With PET-MAD-S 1.6 (machine-learned potential), we obtain for the (001) facet of titanium tin sulfide TiSnS4 (No. 14) (9.1 Å slab) a specific surface energy of -0.16 J/m2.

Calculations on the (101) facet of Zr-Nb-Mn compound ZrNb4Mn5 (No. 123) (9.0 Å slab) with hybrid DFT (HSE06) (remark: doubtful: it includes the strain energy of another functional's geometry) yield a specific surface energy of 1.59 J/m2.

Calculations on the Nb-Ta-Al-Mo compound Nb8Ta3AlMo4 (No. 221) with MS1 (remark: doubtful: it includes the strain energy of another functional's geometry) yield a heat of formation of -0.08 eV/atom.

Calculations on Cs3La3TeS5 (No. 8) with DFT (r2SCAN) yield a heat of formation of -2.10 eV/atom.

Calculations on NaCu3ZrTeSeS2 (No. 8) with DFT (r2SCAN) yield an elastic Debye temperature θ_D of 250.4 K.

With DFT (PBEsol), we obtain for neutral Ti on the Ge site (Ti(Ge)) in hafnium titanium germanide HfTiGe (No. 129) (24-atom cell, chemical potentials of the pure elements) a formation energy of 3.45 eV.

Calculations on Ir incorporated on the Zn sublattice (Ir(Zn)) (site 1 of 8) in zinc sulfide ZnS (No. 156) (x_Ir = 3.12%) with DFT (r2SCAN) (remark: doubtful: the run may have ended in a false, metastable or unconverged electronic or spin state) yield a lattice parameter a of 3.808 Å, a c-axis length of 24.93 Å, a doped-site bond distance d_avg, averaged over the 4 nearest neighbours of 2.323 Å and a lattice volume change on a per-atom basis of -0.076 %.

With hybrid DFT (HSE06), we obtain for a neutral Mn interstitial in CaMnOS (Cmc21) (32-atom cell, from the pure elements) (remark: not the ground state) a formation energy of 3.44 eV.

With rMS-RPBEl, we obtain for neutral Mo on the W site (Mo(W)) in Nb-W-Mo compound NbW2Mo5 (No. 139) (32-atom cell, chemical potentials of the pure elements) (remark: doubtful: it includes the strain energy of another functional's geometry) a formation energy of 0.05 eV.

With DFT (r2SCAN), we obtain for a (100) slab of lanthanum vanadium oxide LaVO3 (~8 Å thick, outermost O replaced by Se) a maximum local spin moment of 1.593 μB.

With hybrid DFT (HSE06), we obtain for neutral Sc on the Bi site (Sc(Bi)) in Sc-Cu-Bi compound Sc2Cu2Bi (No. 127) (cell size N_atoms = 30) an electronic density of states near the Fermi level (within about 0.4 eV) of 0.403 states/eV per atom.

With MVS, we obtain for Ir incorporated on the Si sublattice (Ir(Si)) in ZnSiO3 ilmenite (1 of 8 replaced) a net spin magnetisation per cell of 1.002 μB and a maximum local spin moment of 0.609 μB.

Calculations on the (100) surface of CoPt2 (I4/mmm) (4.0 Å film) with HISS yield a magnetic moment per atom of 1.10 μB per atom.

With r2SCAN+SOC, we obtain for the (100) surface of LaGa2Al4 (Cmmm) (10.6 Å film) an electronic density of states near the Fermi level (within about 0.2 eV) of 0.410 states/eV per atom.

With DFT (PBEsol), we obtain for Si incorporated on the Mn sublattice (Si(Mn)) in Pt-Mn compound PtMn (No. 123) (1 of 16 replaced) (remark: not the ground state) an electronic density of states near the Fermi level (within about 0.4 eV) of 0.608 states/eV per atom, a DOS spin polarization near E_F of -6.74 %, a net spin magnetisation per cell of 63.98 μB and a maximum local spin moment of 3.845 μB.

Calculations on the (100) facet of Ru-Ni compound Ru4Ni3 (No. 12) (8.5 Å slab) with MS-PBEl yield a work function φ of 4.49 eV.

With hybrid DFT (HSE06), we obtain for S incorporated on the O sublattice (S(O)) in corundum-type V2O3 (1 of 24 replaced) an electronic density of states near the Fermi level (within about 0.4 eV) of 0.009 states/eV per atom, a net spin magnetisation per cell of 32 μB and a maximum local spin moment of 1.672 μB.

Calculations on a neutral vacant Pd site (Va(Pd)) (next to 8 Pd and 4 Zr) in Zr-Pd-Ga compound ZrPd6Ga (No. 123) (cell size N_atoms = 32) with r2SCAN+D3(BJ)-ATM yield an electronic density of states near the Fermi level (within about 0.4 eV) of 0.370 states/eV per atom.

With r2SCAN+rVV10, we obtain for the palladium cobalt germanide PdCoGe (No. 129) an electronic density of states near the Fermi level (within about 0.4 eV) of 0.600 states/eV per atom, a DOS spin polarization near E_F of -69.98 % and a maximum local spin moment of 1.039 μB.

With DFT (r2SCAN), we obtain for a neutral Li interstitial in GeS2O8 (C2/m) (33-atom cell) a net spin magnetisation per cell of 1 μB and a maximum local spin moment of 0.397 μB.

With v2-sregTM, we obtain for a neutral vacant W site (Va(W)) (6-fold site) in Ta2W2S7Te (No. 1) (cell size N_atoms = 24) (remark: doubtful: the cell, or its vacuum, may be too small for this result) an electronic density of states near the Fermi level (within about 0.4 eV) of 0.346 states/eV per atom.

With hybrid DFT (HSE06), we obtain for the Hf-Ta-Ag compound Hf2TaAg (No. 40) (remark: doubtful: it includes the strain energy of another functional's geometry) a ΔE_mix vs. Pm-3n Ta3Ag and Pm-3n Hf3Ag of -9.583 meV/atom.

With DFT (r2SCAN), we obtain for vanadium incorporated on the Zr sublattice (site 3 of 3) in zirconium tantalum tungsten carbide Zr3TaWC5 (No. 160) (1 of 12 replaced) an electronic density of states near the Fermi level (within about 0.4 eV) of 0.227 states/eV per atom.

With rev-vdW-DF2, we obtain for a neutral Sn self-interstitial (Sn(i)) in Ti-Ga-Sn compound Ti6GaSn2 (No. 157) (27-atom cell, chemical potentials of the pure elements) (remark: doubtful: it includes the strain energy of another functional's geometry) a formation energy of 3.60 eV.

With HSE12, we obtain for a neutral vacant Hf site (Va(Hf)) (site 3 of 3) in hafnium vanadium sulfide Hf3VS8 (No. 10) (cell size N_atoms = 24) a net spin magnetisation per cell of 1.985 μB and a maximum local spin moment of 1.315 μB.

Calculations on a neutral vacant Si site (Va(Si)) in MoGeSi (No. 129) (cell size N_atoms = 24) with hybrid DFT (HSE06) yield an electronic density of states near the Fermi level (within about 0.4 eV) of 0.239 states/eV per atom.

Calculations on the (10-10) facet of La-Ir compound LaIr (No. 194) (3.8 Å slab) with PET-OMAD-S (machine-learned potential) yield a specific surface energy of 1.06 J/m2.

Calculations on a (110) slab of Nb-Pt compound Nb8Pt (~14 Å thick, outermost Nb replaced by Mo) with DFT (PBEsol) yield a work function φ of 4.82 eV.

Calculations on Sr incorporated on the Y sublattice (Sr(Y)) in YB2C2 (No. 140) (1 of 8 replaced) with DFT (r2SCAN) (remark: doubtful) yield a substitutional energy of 0.90 eV.

With DFT (PBEsol), we obtain for Ba incorporated on the Sr sublattice (Ba(Sr)) in strontium gold silicide SrAuSi (No. 164) (1 of 18 replaced) a substitutional energy of 0.21 eV.

Calculations on the (100) surface of Cu3SbTe4 (I-42m) (9.0 Å film) with DFT (PBEsol) yield a calculated energy band gap of 0.00 eV.

With vdW-DF-cx, we obtain for Ge substituting for Ga (9-fold site) in Mg2Ga (P31c) (1 in 18) (remark: doubtful: the cells may differ in a second way, such as a distortion that only some of them made, so their differences needn't come from the stated change) an electronic density of states near the Fermi level (within about 0.4 eV) of 0.318 states/eV per atom.